Computed values

ordered In0.5Ga0.5P0.625As0.375 [Cm] by MS2 → electron effective mass m* 0.06 mₑ
PbBi2Se4, sheet by PW91 → electron effective mass m* 0.11 mₑ
ordered CsCl0.5Br0.5 [Fm-3m] by WC → electron effective mass m* 0.32 mₑ
NaMn2InTe4 [I-42m] by PBE → electron effective mass m* 0.93 mₑ